Relaxed structures from a DFT study of these cases:
- the reaction Mg* + Cl* + Htfac(g) → Mg(tfac)* + HCl(g) (tfac = trifluoroacetylacetonate) at a top Mg atom (originally bonded to 5 Cl) on MgCl2(10-14)
- the reaction Mg(tfac)* + Cl* → Mg vacancy + MgCl(tfac)(g) (tfac = trifluoroacetylacetonate) at a top Mg atom (originally bonded to 5 Cl) on MgCl2(10-14)
- the reaction Mg* + 2 Cl* → Mg vacancy + MgCl2(g) at a top Mg atom (originally bonded to 5 Cl) on MgCl2(10-14)
- the reaction Mg* + 2 Cl* + Htfac(g) → Mg vacancy + MgCl(tfac)(g) + HCl(g) (tfac = trifluoroacetylacetonate) at a top Mg atom (originally bonded to 5 Cl) on MgCl2(10-14)
- the etch reaction MgCl2(s) + Htfac(g) → MgCl(tfac)(g) + HCl(g) (tfac = trifluoroacetylacetonate) of bulk MgCl2 (R-3m)
- a top Mg atom (originally bonded to 5 Cl) carrying 1 tfac (the surface has 1 Cl fewer; tfac = trifluoroacetylacetonate) on MgCl2(10-14)

They can include metastable forms and reference structures, such as a clean host or a free molecule. Learned potentials proposed many of the starting structures, and made any amorphous part.

A slab (C5Cl47F3H4Mg24O2), relaxed in r2SCAN+rVV10 with the first 18 atoms held:
85
Lattice="13.0282 0 0 -5.1109 11.9838 0 0 0 27.5" pbc="T T F"
Cl 9.892 1.832 6.002
Cl 6.869 3.83 6.003
Cl 3.846 5.826 6.003
Cl 0.823 7.823 6.002
Cl -2.2 9.82 6
Cl 7.805 11.818 6
Cl 5.068 1.102 6.438
Cl 2.045 3.099 6.439
Cl -0.978 5.096 6.438
Cl 9.027 7.093 6.437
Cl 6.004 9.091 6.437
Cl 2.981 11.088 6.437
Mg 7.574 1.609 6.532
Mg 4.551 3.606 6.533
Mg 1.528 5.603 6.533
Mg -1.496 7.6 6.531
Mg 8.51 9.597 6.531
Mg 5.486 11.595 6.531
Mg 4.963 0.941 8.917
Mg 1.94 2.937 8.92
Mg -1.088 4.929 8.914
Mg 8.912 6.929 8.924
Mg 5.89 8.914 8.925
Cl 0.419 10.495 8.943
Mg 2.874 10.925 8.918
Cl 2.509 0.516 8.963
Cl 7.433 1.393 8.963
Cl -0.519 2.509 8.98
Cl 4.418 3.389 8.962
Cl 9.485 4.508 8.997
Cl 1.388 5.384 8.953
Cl 6.47 6.488 9.009
Cl -1.641 7.382 8.952
Cl 3.438 8.503 8.972
Cl 8.358 9.381 8.953
Cl 5.339 11.378 8.96
Cl 4.901 0.815 11.429
Cl 1.888 2.843 11.432
Cl -1.119 4.853 11.42
Cl 8.868 6.873 11.441
Cl 0.902 7.928 11.412
Cl 5.822 8.843 11.435
Cl -2.151 9.944 11.405
Mg 0.323 10.367 11.437
Cl 2.78 10.82 11.445
Cl 7.888 11.969 11.447
Mg 2.448 0.425 11.477
Cl 9.969 1.985 11.52
Mg -0.569 2.435 11.499
Mg 9.448 4.456 11.514
Cl 3.944 5.955 11.452
Mg 6.418 6.401 11.545
Mg 3.381 8.393 11.493
Cl 7.032 3.967 11.687
Mg 0.751 7.655 13.826
Mg -2.315 9.682 13.82
Mg 9.842 1.908 13.946
Mg 3.849 5.672 13.874
Cl 0.174 10.187 13.919
Mg 7.77 11.786 13.867
Cl 2.353 0.233 13.96
Cl -0.622 2.294 13.985
Cl 9.528 4.374 13.987
Cl 6.255 6.39 14.005
Cl 3.212 8.247 13.971
Cl 4.623 3.452 14.254
Mg 7.04 3.938 14.269
Cl 1.513 5.459 14.379
Cl -1.575 7.468 14.358
Cl 8.402 9.535 14.385
Cl 5.431 11.632 14.385
O 7.924 2.012 14.719
H 2.588 11.442 14.704
C 7.422 1.327 15.71
C 2.485 11.832 15.714
O 7.034 4.213 16.231
H 1.647 11.351 16.215
H 3.394 11.572 16.263
C 6.781 1.917 16.797
C 6.696 3.296 17.01
H 6.402 1.26 17.565
F 5.06 4.577 18.126
C 6.131 3.802 18.349
F 7.05 4.54 18.984
F 5.756 2.813 19.172

A slab (C5Cl47F3H4Mg24O2), relaxed in r2SCAN+rVV10 with the first 18 atoms held:
85
Lattice="13.0282 0 0 -5.1109 11.9838 0 0 0 27.5" pbc="T T F"
Cl 9.892 1.832 6.002
Cl 6.869 3.83 6.003
Cl 3.846 5.826 6.003
Cl 0.823 7.823 6.002
Cl -2.2 9.82 6
Cl 7.805 11.818 6
Cl 5.068 1.102 6.438
Cl 2.045 3.099 6.439
Cl -0.978 5.096 6.438
Cl 9.027 7.093 6.437
Cl 6.004 9.091 6.437
Cl 2.981 11.088 6.437
Mg 7.574 1.609 6.532
Mg 4.551 3.606 6.533
Mg 1.528 5.603 6.533
Mg -1.496 7.6 6.531
Mg 8.51 9.597 6.531
Mg 5.486 11.595 6.531
Mg 4.963 0.94 8.92
Mg 1.935 2.932 8.914
Mg -1.093 4.932 8.925
Mg 8.914 6.917 8.926
Cl 3.442 8.497 8.942
Mg 5.897 8.928 8.917
Mg 2.875 10.927 8.916
Cl 2.505 0.512 8.98
Cl 7.441 1.392 8.961
Cl -0.521 2.511 8.999
Cl 4.412 3.387 8.953
Cl 9.494 4.49 9.01
Cl 1.382 5.385 8.953
Cl 6.461 6.505 8.972
Cl -1.647 7.384 8.953
Cl 8.362 9.381 8.959
Cl 0.422 10.502 8.963
Cl 5.346 11.38 8.962
Cl 4.912 0.846 11.431
Cl 1.905 2.857 11.419
Cl -1.136 4.876 11.441
Cl 3.926 5.931 11.412
Cl 8.845 6.846 11.435
Cl 0.873 7.946 11.405
Mg 3.346 8.37 11.436
Cl 5.803 8.823 11.443
Cl -2.117 9.972 11.448
Cl 2.814 10.802 11.429
Mg 2.455 0.439 11.5
Mg -0.557 2.46 11.516
Cl 6.969 3.957 11.452
Mg 9.443 4.404 11.547
Mg 6.405 6.396 11.492
Mg 0.36 10.411 11.477
Cl 7.882 11.973 11.52
Cl 10.055 1.97 11.695
Mg 3.775 5.659 13.825
Mg 0.709 7.686 13.82
Mg 6.874 3.676 13.872
Cl 3.199 8.191 13.918
Mg -2.235 9.79 13.868
Mg 7.756 11.897 13.946
Cl 2.403 0.298 13.985
Cl -0.472 2.382 13.987
Cl 9.281 4.396 14.006
Cl 6.236 6.251 13.97
Cl 0.266 10.22 13.96
Cl 7.653 1.462 14.283
Mg 10.069 1.939 14.277
Cl 4.538 3.462 14.376
Cl 1.45 5.473 14.359
Cl -1.603 7.539 14.385
Cl 8.453 9.638 14.388
O 10.953 0.019 14.716
H 5.595 9.456 14.704
C 5.505 9.841 15.717
C 5.357 11.323 15.723
O 10.084 2.235 16.243
H 4.66 9.374 16.219
H 6.412 9.559 16.26
C 4.764 11.922 16.826
C 9.804 1.321 17.043
H 4.415 11.272 17.616
C 9.291 1.764 18.428
F 7.972 1.51 18.523
F 9.48 3.063 18.631
F 9.903 1.089 19.418

A slab (C5Cl47F3H4Mg24O2), relaxed in r2SCAN+rVV10 with the first 18 atoms held:
85
Lattice="13.0282 0 0 -5.1109 11.9838 0 0 0 27.5" pbc="T T F"
Cl 9.892 1.832 6.002
Cl 6.869 3.83 6.003
Cl 3.846 5.826 6.003
Cl 0.823 7.823 6.002
Cl -2.2 9.82 6
Cl 7.805 11.818 6
Cl 5.068 1.102 6.438
Cl 2.045 3.099 6.439
Cl -0.978 5.096 6.438
Cl 9.027 7.093 6.437
Cl 6.004 9.091 6.437
Cl 2.981 11.088 6.437
Mg 7.574 1.609 6.532
Mg 4.551 3.606 6.533
Mg 1.528 5.603 6.533
Mg -1.496 7.6 6.531
Mg 8.51 9.597 6.531
Mg 5.486 11.595 6.531
Mg 4.962 0.939 8.919
Mg 1.934 2.931 8.914
Mg -1.093 4.932 8.925
Mg 8.913 6.916 8.925
Cl 3.442 8.497 8.94
Mg 5.896 8.927 8.916
Mg 2.875 10.927 8.916
Cl 2.503 0.511 8.98
Cl 7.441 1.391 8.961
Cl -0.521 2.511 8.997
Cl 4.411 3.386 8.953
Cl 9.493 4.49 9.009
Cl 1.381 5.384 8.953
Cl 6.461 6.505 8.972
Cl -1.648 7.384 8.954
Cl 8.362 9.38 8.959
Cl 0.421 10.502 8.963
Cl 5.345 11.38 8.962
Cl 4.91 0.845 11.431
Cl 1.903 2.855 11.42
Cl 6.966 3.958 11.45
Cl -1.138 4.874 11.442
Cl 3.924 5.931 11.412
Cl 8.845 6.845 11.435
Cl 0.872 7.946 11.405
Mg 3.345 8.369 11.435
Cl 5.802 8.822 11.443
Cl -2.117 9.971 11.446
Cl 2.813 10.801 11.427
Mg 2.453 0.437 11.499
Mg -0.558 2.457 11.515
Mg 9.44 4.402 11.545
Mg 6.404 6.396 11.492
Mg 0.36 10.411 11.476
Cl 7.88 11.97 11.52
Cl 10.055 1.968 11.687
Mg 3.774 5.659 13.826
Mg 0.71 7.686 13.82
Mg 6.871 3.672 13.871
Cl 3.199 8.192 13.918
Mg -2.233 9.787 13.866
Mg 7.753 11.89 13.945
Cl 2.4 0.295 13.985
Cl -0.48 2.373 13.988
Cl 9.277 4.39 14.005
Cl 6.234 6.249 13.969
Cl 0.265 10.22 13.96
Cl 7.643 1.451 14.247
Mg 10.059 1.935 14.268
Cl 4.536 3.461 14.376
Cl 1.45 5.472 14.359
Cl -1.601 7.538 14.385
Cl 8.454 9.632 14.383
O 10.946 0.008 14.719
H 5.61 9.436 14.713
C 5.512 9.83 15.721
C 5.335 11.309 15.713
O 10.05 2.212 16.23
H 4.679 9.35 16.231
H 6.426 9.575 16.264
C 4.694 11.899 16.799
C 9.721 1.295 17.013
H 4.319 11.242 17.568
F 8.048 2.516 18.138
C 9.161 1.8 18.356
F 10.053 2.593 18.96
F 8.849 0.809 19.204

A slab (C5Cl47F3H4Mg24O2), relaxed in r2SCAN+rVV10 with the first 18 atoms held:
85
Lattice="13.0282 0 0 -5.1109 11.9838 0 0 0 27.5" pbc="T T F"
Cl 9.892 1.832 6.002
Cl 6.869 3.83 6.003
Cl 3.846 5.826 6.003
Cl 0.823 7.823 6.002
Cl -2.2 9.82 6
Cl 7.805 11.818 6
Cl 5.068 1.102 6.438
Cl 2.045 3.099 6.439
Cl -0.978 5.096 6.438
Cl 9.027 7.093 6.437
Cl 6.004 9.091 6.437
Cl 2.981 11.088 6.437
Mg 7.574 1.609 6.532
Mg 4.551 3.606 6.533
Mg 1.528 5.603 6.533
Mg -1.496 7.6 6.531
Mg 8.51 9.597 6.531
Mg 5.486 11.595 6.531
Mg 4.963 0.941 8.917
Mg 1.939 2.937 8.92
Mg -1.088 4.929 8.914
Mg 8.912 6.929 8.925
Mg 5.891 8.914 8.925
Cl 0.419 10.494 8.942
Mg 2.874 10.925 8.917
Cl 2.509 0.516 8.963
Cl 7.433 1.393 8.963
Cl -0.519 2.509 8.98
Cl 4.418 3.389 8.962
Cl 9.485 4.508 8.998
Cl 1.388 5.384 8.953
Cl 6.471 6.488 9.01
Cl -1.642 7.382 8.953
Cl 3.438 8.503 8.972
Cl 8.358 9.38 8.953
Cl 5.339 11.377 8.96
Cl 4.902 0.815 11.428
Cl 1.888 2.843 11.432
Cl -1.119 4.853 11.421
Cl 8.868 6.872 11.442
Cl 0.901 7.928 11.412
Cl 5.822 8.843 11.435
Cl -2.151 9.944 11.404
Mg 0.322 10.367 11.437
Cl 2.78 10.82 11.444
Cl 7.889 11.969 11.447
Mg 2.449 0.425 11.477
Cl 9.97 1.985 11.52
Mg -0.569 2.435 11.5
Mg 9.448 4.456 11.516
Cl 3.944 5.956 11.451
Mg 6.418 6.4 11.547
Mg 3.382 8.394 11.492
Cl 7.032 3.966 11.688
Mg 0.752 7.655 13.825
Mg -2.315 9.681 13.819
Mg 9.841 1.904 13.946
Mg 3.848 5.671 13.872
Cl 0.173 10.188 13.918
Mg 7.773 11.785 13.866
Cl 2.354 0.232 13.96
Cl -0.621 2.292 13.986
Cl 9.524 4.37 13.99
Cl 6.255 6.387 14.007
Cl 3.211 8.248 13.97
Cl 4.62 3.449 14.243
Mg 7.037 3.932 14.269
Cl 1.515 5.458 14.378
Cl -1.574 7.467 14.356
Cl 8.403 9.535 14.384
Cl 5.433 11.628 14.381
O 7.925 2.002 14.717
H 2.588 11.429 14.695
C 7.417 1.313 15.702
C 2.489 11.819 15.705
O 7.022 4.197 16.232
H 1.659 11.333 16.214
H 3.406 11.565 16.245
C 6.765 1.898 16.785
C 6.682 3.276 17.006
H 6.379 1.237 17.545
F 5.075 4.584 18.134
C 6.121 3.775 18.35
F 7.056 4.474 19.007
F 5.71 2.781 19.152

A molecule (C5ClF3H4MgO2), relaxed in r2SCAN+rVV10:
16
C5ClF3H4MgO2
Mg -1.677 1.98 -0.166
Cl -3.097 3.641 -0.27
O -0.312 1.296 -1.339
C 0.421 0.293 -1.08
C 1.423 -0.02 -2.2
F 2.189 -1.088 -1.936
F 2.235 1.029 -2.393
F 0.773 -0.255 -3.348
C 0.409 -0.504 0.054
C -0.471 -0.291 1.138
C -0.412 -1.194 2.328
O -1.332 0.642 1.174
H 1.107 -1.324 0.111
H -0.171 -0.597 3.21
H 0.318 -1.991 2.217
H -1.403 -1.619 2.5

A molecule (C5ClF3H4MgO2), relaxed in r2SCAN+rVV10:
16
C5ClF3H4MgO2
Mg -1.692 -1.819 -0.887
Cl -3.11 -3.305 -1.641
O -0.219 -1.88 0.356
C 0.493 -0.878 0.661
C 1.619 -1.147 1.678
F 1.454 -0.387 2.777
F 1.653 -2.419 2.054
F 2.818 -0.831 1.152
C 0.383 0.423 0.196
C -0.592 0.839 -0.734
C -0.613 2.274 -1.162
O -1.463 0.062 -1.236
H 1.084 1.157 0.568
H -0.741 2.923 -0.293
H -1.418 2.444 -1.871
H 0.342 2.543 -1.617
